Computed values

* p(2×2) asymmetric-dimer reconstruction of clean Ge(100), surface Ge atom (bonded to 3 Ge, and to S of the adsorbate; 0.6 Å below the adsorbate-free surface's top heavy atom) beside intact adsorbed EtSH, at a coverage of 0.78/nm²: r2SCAN+rVV10 smallest bonded Ge–Ge distance 2.47 angstrom, length of the longest germanium–germanium bond 2.57 angstrom, surface–adsorbate Ge–S bond length 2.45 angstrom
* H-terminated Si0.5Ge0.5(100)-(2×1) (one H per dimer atom), surface Ge atom (bonded to 2 Ge and Si; 0.2 Å above the adsorbate-free surface's top heavy atom) beside reacted 1,3-dimethylimidazol-2-ylidene (turned into C5H9N2 (with H from the slab, with no bond to the surface)), at a coverage of 0.82/nm²: r2SCAN+rVV10 (remark: one random arrangement of the alloy; other products may be lower) smallest bonded Ge–Ge distance 2.47 angstrom, length of the longest germanium–germanium bond 2.48 angstrom, Ge–Si bond length 2.48 angstrom